According to DFT (r2SCAN), Cd substituting for Cu in delafossite CuAlO2 (space group R-3m) (1 in 7) has a lattice constant a of 2.850 Å, a lattice constant c of 17.35 Å, a mean distance from the doped site to its 2 nearest neighbours of 2.146 Å and a change in volume per atom of 2.741 %.

According to DFT (PBE), Ag substituting for Mg (next to 12 Mg) in LiMg2 (space group P-3m1) (1 in 16) has a density of states within about 0.4 eV of the Fermi level of 0.437 states/eV per atom.

At the PBEsol+D3(BJ) level, a sheet of H2CdO2 (space group P-3m1) (4 layers) shows an electron affinity of 2.5 eV.

According to PET-OMAD-S (machine-learned potential), Mg_Sn in Ge1 Si2 Sn1 (space group R3m) (on 1 of 7 sublattice sites) has a substitution energy of 1.3 eV.